| compound | space group | method | remark | result |
|---|---|---|---|---|
| YHfTaO6 | P-31c | DFT (PBEsol) | - | lowest optical phonon at the zone centre (negative if imaginary) 64.68 cm⁻¹; mean electronic relative permittivity 4.554; long-wavelength refractive index (mean over directions) 2.134; birefringence (extraordinary less ordinary index) -0.227 |
| CH7F5N6O2S | P-1 | CHGNet 0.3.0+D3(BJ) (machine-learned potential) | doubtful: it relaxed to a cell whose proportions differ from the given one's by over 8% | lowest optical phonon at the zone centre (negative if imaginary) 36.22 cm⁻¹ |